Calculated properties

- Ga₂Ti [Cmmm], uniaxial strain ε = +2.4% along [010]: DFT (PBEsol) atomic volume 15.4 Å³ per atom
- BiO₄Sc [Cmmm], P = 6 GPa: DFT (PBEsol) atomic volume 12.4 Å³ per atom
- HgSeTeZn [P3m1]: r2SCAN meta-GGA atomic volume 29.0 Å³ per atom
- B2 MoW [Pm-3m]: r2SCAN meta-GGA atomic volume 15.8 Å³ per atom